Calculated properties

N₂H₄/Ru(0001) with 1.9 acac nm⁻² preadsorbed, 1.59 nm² cell, acac: acetylacetonate by RPBE//rev-vdW-DF2 (remark: the same calculation in rev-vdW-DF2 missed its lab check on clean surfaces) -> Ead (negative = bound) -1.16 eV
CH₃NH₂ adsorbed at the Ni-terminated (100) face of δ-Ni₂Si, with axes b < a < c by RPBE//rev-vdW-DF2 (remark: the same calculation in rev-vdW-DF2 missed its lab check) -> Ead (negative = bound) -0.86 eV, ΔE_form with CH₄, NH₃ and H₂ gases as the energy reference 0.30 eV